First-principles data

We ran scalar-relativistic PBE0 on the Ti + Hg system (two neutral atoms in free space) (lowest-energy state found, zero impact parameter, as a function of c.m. collision energy) (remark: not checked against measurements) and found that its r$_{min}$ at 1000 eV is 0.645 Å and its r$_{min}$ at 3000 eV is 0.4593 Å.

When an isolated pair of neutral Tc and Te atoms (lowest electronic state found, head-on collision, by centre-of-mass energy) is calculated with scalar-relativistic LDA (remark: not checked against measurements), the r$_{min}$ at 1000 eV is 0.707 Å and the r$_{min}$ at 3000 eV is 0.509 Å.

When an isolated pair of neutral Al and Rb atoms (lowest electronic state found, head-on collision, by centre-of-mass energy) is calculated with scalar-relativistic LDA (remark: not checked against measurements), the r$_{min}$ at 1 eV is 2.268 Å, the r$_{min}$ at 3 eV is 2.000 Å, the r$_{min}$ at 10 eV is 1.647 Å, the r$_{min}$ at 30 eV is 1.338 Å, the r$_{min}$ at 100 eV is 1.007 Å and the r$_{min}$ at 300 eV is 0.726 Å.

When an isolated pair of neutral Cl and Sr atoms (lowest electronic state found, head-on collision, by centre-of-mass energy) is calculated with scalar-relativistic PBE0 (remark: not checked against measurements), the r$_{min}$ at 1 eV is 1.871 Å, the r$_{min}$ at 3 eV is 1.796 Å, the r$_{min}$ at 10 eV is 1.625 Å, the r$_{min}$ at 30 eV is 1.378 Å, the r$_{min}$ at 100 eV is 1.063 Å and the r$_{min}$ at 300 eV is 0.793 Å.

We ran scalar-relativistic Hartree-Fock on the Co + Se system (two neutral atoms in free space) (lowest-energy state found, zero impact parameter, as a function of c.m. collision energy) (remark: not checked against measurements) and found that its r$_{min}$ at 1 eV is 1.880 Å, its r$_{min}$ at 3 eV is 1.748 Å, its r$_{min}$ at 10 eV is 1.522 Å, its r$_{min}$ at 30 eV is 1.280 Å, its r$_{min}$ at 100 eV is 1.012 Å and its r$_{min}$ at 300 eV is 0.791 Å.

We ran scalar-relativistic LDA on the He + Co system (two neutral atoms in free space) (lowest-energy state found, zero impact parameter, as a function of c.m. collision energy) (remark: not checked against measurements) and found that its r$_{min}$ at 1 eV is 1.284 Å, its r$_{min}$ at 3 eV is 1.122 Å, its r$_{min}$ at 10 eV is 0.933 Å, its r$_{min}$ at 30 eV is 0.742 Å, its r$_{min}$ at 100 eV is 0.526 Å and its r$_{min}$ at 300 eV is 0.3616 Å.

We ran scalar-relativistic r²SCAN on the P + Pd system (two neutral atoms in free space) (lowest-energy state found, zero impact parameter, as a function of c.m. collision energy) (remark: not checked against measurements) and found that its r$_{min}$ at 1 eV is 1.653 Å, its r$_{min}$ at 3 eV is 1.580 Å, its r$_{min}$ at 10 eV is 1.428 Å, its r$_{min}$ at 30 eV is 1.233 Å, its r$_{min}$ at 100 eV is 0.998 Å and its r$_{min}$ at 300 eV is 0.782 Å.

We ran scalar-relativistic MP2 on the Y + Te system (two neutral atoms in free space) (lowest-energy state found, zero impact parameter, as a function of c.m. collision energy) (remark: not checked against measurements; less sure, as one determinant describes the pair poorly) and found that its r$_{min}$ at 30 eV is 1.563 Å.

When the Al + Au system (two neutral atoms in free space) (lowest-energy state found, zero impact parameter, as a function of c.m. collision energy) is calculated with scalar-relativistic r²SCAN (remark: not checked against measurements), the r$_{min}$ at 1 eV is 1.731 Å, the r$_{min}$ at 3 eV is 1.660 Å, the r$_{min}$ at 10 eV is 1.506 Å, the r$_{min}$ at 30 eV is 1.300 Å, the r$_{min}$ at 100 eV is 1.044 Å and the r$_{min}$ at 300 eV is 0.804 Å.

When the Xe + Au system (two neutral atoms in free space) (lowest-energy state found, zero impact parameter, as a function of c.m. collision energy) is calculated with scalar-relativistic LDA (remark: not checked against measurements), the r$_{min}$ at 1 eV is 2.194 Å, the r$_{min}$ at 3 eV is 2.035 Å, the r$_{min}$ at 10 eV is 1.804 Å, the r$_{min}$ at 30 eV is 1.561 Å, the r$_{min}$ at 100 eV is 1.282 Å and the r$_{min}$ at 300 eV is 1.035 Å.

We ran scalar-relativistic Hartree-Fock on an isolated pair of neutral Zr and Sn atoms (lowest electronic state found, head-on collision, by centre-of-mass energy) (remark: not checked against measurements) and found that its r$_{min}$ at 1 eV is 2.295 Å, its r$_{min}$ at 3 eV is 2.128 Å, its r$_{min}$ at 10 eV is 1.845 Å, its r$_{min}$ at 30 eV is 1.549 Å, its r$_{min}$ at 100 eV is 1.224 Å and its r$_{min}$ at 300 eV is 0.947 Å.

When the He + Sb system (two neutral atoms in free space) (lowest-energy state found, zero impact parameter, as a function of c.m. collision energy) is calculated with scalar-relativistic r²SCAN (remark: not checked against measurements), the r$_{min}$ at 1000 eV is 0.2854 Å and the r$_{min}$ at 3000 eV is 0.1624 Å.

We ran scalar-relativistic ωB97M-V on the H + K system (two neutral atoms in free space) (lowest-energy state found, zero impact parameter, as a function of c.m. collision energy) (remark: not checked against measurements) and found that its r$_{min}$ at 1000 eV is 0.1303 Å and its r$_{min}$ at 3000 eV is 0.0615 Å.

We ran scalar-relativistic LDA on the Ar + Sn system (two neutral atoms in free space) (lowest-energy state found, zero impact parameter, as a function of c.m. collision energy) (remark: not checked against measurements) and found that its r$_{min}$ at 1000 eV is 0.590 Å and its r$_{min}$ at 3000 eV is 0.3985 Å.

When the As + Tl system (two neutral atoms in free space) (lowest-energy state found, zero impact parameter, as a function of c.m. collision energy) is calculated with scalar-relativistic r²SCAN (remark: not checked against measurements; lacks spin-orbit coupling, which matters here), the r$_{min}$ at 1 eV is 2.014 Å, the r$_{min}$ at 3 eV is 1.884 Å, the r$_{min}$ at 10 eV is 1.669 Å, the r$_{min}$ at 30 eV is 1.438 Å and the r$_{min}$ at 100 eV is 1.172 Å.

We ran scalar-relativistic LDA on the Sb + Hg system (two neutral atoms in free space) (lowest-energy state found, zero impact parameter, as a function of c.m. collision energy) (remark: not checked against measurements) and found that its r$_{min}$ at 1000 eV is 0.770 Å and its r$_{min}$ at 3000 eV is 0.567 Å.

We ran scalar-relativistic ωB97M-V on an isolated pair of neutral Mg and S atoms (lowest electronic state found, head-on collision, by centre-of-mass energy) (remark: not checked against measurements) and found that its r$_{min}$ at 1 eV is 1.676 Å, its r$_{min}$ at 3 eV is 1.587 Å, its r$_{min}$ at 10 eV is 1.400 Å, its r$_{min}$ at 30 eV is 1.137 Å, its r$_{min}$ at 100 eV is 0.825 Å and its r$_{min}$ at 300 eV is 0.602 Å.

We ran scalar-relativistic PBE0 on the H + Na system (two neutral atoms in free space) (lowest-energy state found, zero impact parameter, as a function of c.m. collision energy) (remark: not checked against measurements) and found that its r$_{min}$ at 1 eV is 1.193 Å, its r$_{min}$ at 3 eV is 1.057 Å, its r$_{min}$ at 10 eV is 0.795 Å, its r$_{min}$ at 30 eV is 0.520 Å, its r$_{min}$ at 100 eV is 0.3238 Å and its r$_{min}$ at 300 eV is 0.1961 Å.

We ran scalar-relativistic MP2 on an isolated pair of neutral Zn and Kr atoms (lowest electronic state found, head-on collision, by centre-of-mass energy) (remark: not checked against measurements) and found that its r$_{min}$ at 1 eV is 2.426 Å, its r$_{min}$ at 3 eV is 2.021 Å, its r$_{min}$ at 10 eV is 1.636 Å, its r$_{min}$ at 30 eV is 1.338 Å, its r$_{min}$ at 100 eV is 1.040 Å and its r$_{min}$ at 300 eV is 0.811 Å.

When the isolated neutral Zr–Zr diatomic system (lowest-energy state found, zero impact parameter, as a function of c.m. collision energy) is calculated with scalar-relativistic LDA (remark: not checked against measurements), the r$_{min}$ at 1 eV is 1.703 Å, the r$_{min}$ at 3 eV is 1.657 Å, the r$_{min}$ at 10 eV is 1.545 Å, the r$_{min}$ at 30 eV is 1.378 Å, the r$_{min}$ at 100 eV is 1.139 Å and the r$_{min}$ at 300 eV is 0.903 Å.

When the Cr + Ir system (two neutral atoms in free space) (lowest-energy state found, zero impact parameter, as a function of c.m. collision energy) is calculated with scalar-relativistic r²SCAN (remark: not checked against measurements; lacks spin-orbit coupling, which matters here), the r$_{min}$ at 1 eV is 1.638 Å, the r$_{min}$ at 3 eV is 1.571 Å, the r$_{min}$ at 10 eV is 1.441 Å, the r$_{min}$ at 30 eV is 1.275 Å and the r$_{min}$ at 100 eV is 1.058 Å.

We ran scalar-relativistic r²SCAN on the Nb + Bi system (two neutral atoms in free space) (lowest-energy state found, zero impact parameter, as a function of c.m. collision energy) (remark: not checked against measurements; lacks spin-orbit coupling, which matters here) and found that its r$_{min}$ at 1 eV is 2.102 Å, its r$_{min}$ at 3 eV is 2.012 Å, its r$_{min}$ at 10 eV is 1.818 Å, its r$_{min}$ at 30 eV is 1.578 Å, its r$_{min}$ at 100 eV is 1.275 Å and its r$_{min}$ at 300 eV is 1.001 Å.

When the Ca + Ga system (two neutral atoms in free space) (lowest-energy state found, zero impact parameter, as a function of c.m. collision energy) is calculated with scalar-relativistic Hartree-Fock (remark: not checked against measurements), the r$_{min}$ at 1000 eV is 0.522 Å and the r$_{min}$ at 3000 eV is 0.353 Å.

We ran scalar-relativistic LDA on the isolated neutral Au–Au diatomic system (lowest-energy state found, zero impact parameter, as a function of c.m. collision energy) (remark: not checked against measurements) and found that its r$_{min}$ at 1 eV is 1.958 Å, its r$_{min}$ at 3 eV is 1.889 Å, its r$_{min}$ at 10 eV is 1.741 Å, its r$_{min}$ at 30 eV is 1.544 Å, its r$_{min}$ at 100 eV is 1.286 Å and its r$_{min}$ at 300 eV is 1.038 Å.

When the Al + Hg system (two neutral atoms in free space) (lowest-energy state found, zero impact parameter, as a function of c.m. collision energy) is calculated with scalar-relativistic PBE0 (remark: not checked against measurements), the r$_{min}$ at 1000 eV is 0.571 Å and the r$_{min}$ at 3000 eV is 0.3975 Å.

We ran scalar-relativistic CCSD(T) on the Sb + Cs system (two neutral atoms in free space) (lowest-energy state found, zero impact parameter, as a function of c.m. collision energy) (remark: not checked against measurements) and found that its r$_{min}$ at 1000 eV is 0.749 Å and its r$_{min}$ at 3000 eV is 0.537 Å.

When the F + Tc system (two neutral atoms in free space) (lowest-energy state found, zero impact parameter, as a function of c.m. collision energy) is calculated with scalar-relativistic PBE0 (remark: not checked against measurements), the r$_{min}$ at 1 eV is 1.419 Å, the r$_{min}$ at 3 eV is 1.371 Å, the r$_{min}$ at 10 eV is 1.253 Å, the r$_{min}$ at 30 eV is 1.072 Å, the r$_{min}$ at 100 eV is 0.848 Å and the r$_{min}$ at 300 eV is 0.656 Å.

We ran scalar-relativistic r²SCAN on the Sc + Cr system (two neutral atoms in free space) (lowest-energy state found, zero impact parameter, as a function of c.m. collision energy) (remark: not checked against measurements) and found that its r$_{min}$ at 1 eV is 1.622 Å, its r$_{min}$ at 3 eV is 1.508 Å, its r$_{min}$ at 10 eV is 1.337 Å, its r$_{min}$ at 30 eV is 1.139 Å, its r$_{min}$ at 100 eV is 0.901 Å and its r$_{min}$ at 300 eV is 0.692 Å.

We ran scalar-relativistic ωB97M-V on the Tc + Au system (two neutral atoms in free space) (lowest-energy state found, zero impact parameter, as a function of c.m. collision energy) (remark: not checked against measurements) and found that its r$_{min}$ at 1 eV is 2.023 Å, its r$_{min}$ at 3 eV is 1.917 Å, its r$_{min}$ at 10 eV is 1.715 Å, its r$_{min}$ at 30 eV is 1.476 Å, its r$_{min}$ at 100 eV is 1.204 Å and its r$_{min}$ at 300 eV is 0.970 Å.

When the Fe + Ba system (two neutral atoms in free space) (lowest-energy state found, zero impact parameter, as a function of c.m. collision energy) is calculated with scalar-relativistic ωB97M-V (remark: not checked against measurements), the r$_{min}$ at 1 eV is 2.134 Å, the r$_{min}$ at 3 eV is 1.816 Å, the r$_{min}$ at 10 eV is 1.572 Å, the r$_{min}$ at 30 eV is 1.335 Å, the r$_{min}$ at 100 eV is 1.079 Å and the r$_{min}$ at 300 eV is 0.858 Å.

We ran scalar-relativistic Hartree-Fock on an isolated pair of neutral N and Te atoms (lowest electronic state found, head-on collision, by centre-of-mass energy) (remark: not checked against measurements) and found that its r$_{min}$ at 1 eV is 1.701 Å, its r$_{min}$ at 3 eV is 1.569 Å, its r$_{min}$ at 10 eV is 1.379 Å, its r$_{min}$ at 30 eV is 1.179 Å, its r$_{min}$ at 100 eV is 0.919 Å and its r$_{min}$ at 300 eV is 0.675 Å.

When the Cu + Pd system (two neutral atoms in free space) (lowest-energy state found, zero impact parameter, as a function of c.m. collision energy) is calculated with scalar-relativistic MP2 (remark: not checked against measurements; less sure, as one determinant describes the pair poorly), the r$_{min}$ at 1 eV is 1.873 Å, the r$_{min}$ at 3 eV is 1.792 Å and the r$_{min}$ at 30 eV is 1.320 Å.